First-principles data

Crystal, Case, Functional, Remark, Result
hydroxylated α-Al2O3(0001) with a bridging OH density of 15.3 nm⁻², "band of the O-H stretch of weakly hydrogen-bonded OH bonded to two Al (one mode per cell) at the reacting site after the step O-H* + O-HfCl3* → (O)2HfCl2* + HCl (earlier: HfCl4 binds at O-H and loses Cl as HCl), 1.4 nm² cell", r2SCAN+rVV10, such values missed their lab check in r2SCAN+rVV10; the product may have lower forms, harmonic frequency 3608 cm-1; harmonic band position after H → D exchange 2628 cm-1
low-cristobalite SiO2(101) (single-silanol coverage: 4.9 nm⁻²), "band of the bend of OH bonded to Ga and Si (one mode per cell) at the reacting site after the step O-H* + GaMe3 → O-GaMe2* + CH4, 1.6 nm² cell", GGA-PBEsol, such values missed their lab check in r2SCAN+rVV10; the product may have lower forms, harmonic frequency 1072 cm-1